Calculations on Rb4SSe (P4/mmm, #123) (+0.5% biaxial strain in the (001) plane) with WC yield a volume of 40 Å³ per atom.

Calculations on InAlP2 (P3m1, #156) (+1.5% biaxial strain in the (0001) plane) with LDA yield a volume of 23 Å³ per atom.